DFT results

PBEsol run on BaCa5Sr2Ta4O18 [P-6] (remark: doubtful: the cell and its end members may not have kept one structure) finished: energy of mixing from Ba3SrTa2O9 and Ca3SrTa2O9 in the P63/m structure = -4.893 meV/atom